According to r²SCAN, In diffusion by exchange with a vacancy in trigonal Ni2Al3 (space group No. 164) (from substitutional In on the Ni sublattice plus an Ni vacancy, the most stable pair having In on an Al site) has a magnetic moment of In in the lowest-energy state of 0 Bohr magnetons, a ground-state relaxation volume of 10.7 Å3, a d_min(In-Ni) in the lowest-energy configuration of 2.71 angstrom and a d_min(In-Al) in the lowest-energy configuration of 2.72 angstrom.